Simulation summary

UMoB$_{4}$ (Cmmm) | DFT (PBE) | formation energy -0.5 eV/atom
La$_{2}$Fe$_{2}$As$_{3}$ (P2/c) | DFT (r2SCAN) | net magnetization 0.0 μ_B/atom
Sr5Fe2MoO12 (R3) | r2SCAN+U | density ρ 5.17 g/cm³ | energy relative to competing phases 82 meV/atom
ErOBr (R-3m) | DFT (PBE) | formation energy -2.9 eV/atom
LaRhPb$_{2}$ (Cmcm) | DFT (PBE) | mean atomic volume 26 A^3/atom
Cu$_{4}$TiS$_{4}$ (I$\bar{4}$2m) | DD-r2SCANH with spin-orbit coupling | bandgap difference (lowest direct − fundamental, DD-r2SCANH) 0.30 eV
Cs$_{2}$KBP$_{2}$ (R$\bar{3}$m) | derived from G0W0 with the Bethe-Salpeter equation (from r2SCAN) | calculated distance of the optical gap E$_{opt}$ from 3.1 eV 0.58 eV
Na2MoCl4 (P4/mmm) | r2SCAN+rVV10 | net magnetization 0.0 μ_B/atom
ZrTcB$_{4}$ (Cmmm) | DFT (r2SCAN) | calculated E$_{g}$ 0.0 eV
Ti5Sn2Se12 (C2/m) | r2SCAN+rVV10 | density ρ 5.02 g/cm³ | energy relative to competing phases 39 meV/atom | cohesive energy 4.46 eV/atom
BaFe$_{2}$O$_{4}$ (Cmc2$_{1}$), double counting: following, kelvin: 600 | PBEsol+DMFT at 600 K, paramagnetic | charge gap of the paramagnetic DMFT solution 4.1 eV | largest long-time local moment (z component, paramagnetic DMFT) 4.6 μ_B | maximum DMFT instantaneous local moment √⟨m_z²⟩ 4.67 μ_B
ZrCo$_{3}$B$_{2}$ (P6/mmm) | DFT (r2SCAN) | density ρ 7.90 g/cm³ | cohesive energy 5.85 eV/atom | total DOS at the Fermi energy 0.489 per eV per atom
Mg$_{2}$NiIrO$_{6}$ (R3) | r2SCAN+U | mean atomic volume 10 A^3/atom
Cr$_{2}$BS$_{4}$ (Fd$\bar{3}$m) | DFT (PBE) | density ρ 3.94 g/cm³ | energy relative to competing phases 142 meV/atom | cohesive energy 4.31 eV/atom | total DOS at the Fermi energy 0.30 per eV per atom
YAlCO (P6$_{3}$mc) | DFT (r2SCAN) | calculated E$_{g}$ 1.7 eV
Li6NBr3 (Fm-3m) | hybrid DFT (HSE06) | calculated E$_{g}$ 3.4 eV